DFT results

At the HISS level, the neutral O vacancy (Vac_O) (site 4 of 8) in monoclinic TiV3O8 (titanium vanadium oxide) in Pm (24-atom simulation cell) (remark: doubtful) shows a computed width of the largest electronic gap close to EF of 1.240 eV.

At the BLYP level, a S substitutional on Sb (SSb) in tetragonal K2CaCdSb2 (potassium calcium cadmium antimonide) in P-4m2 (on 1 of 8 sublattice sites) shows a computed width of the largest electronic gap close to EF of 0.531 eV and a computed HOMO-LUMO gap of 0.000 eV.

According to r²SCAN+D4, BiSBr in P21/m has a computed width of the largest electronic gap close to EF of 1.715 eV and a computed HOMO-LUMO gap of 1.715 eV. As measured, BiSBr (SbSI type, Pnma) has a band gap of 1.88 eV.

At the HSE06 level, a neutral Nb-on-Sn antisite defect (NbSn) (4-fold site) in tetragonal Nb4Pt5Sn5 intermetallic in I-4 (28-atom simulation cell) shows a computed width of the largest electronic gap close to EF of 0.719 eV, a computed HOMO-LUMO gap of 0.719 eV, a total spin magnetic moment of the cell of 1 Bohr magnetons and a maximum site-projected spin moment of 0.429 Bohr magnetons.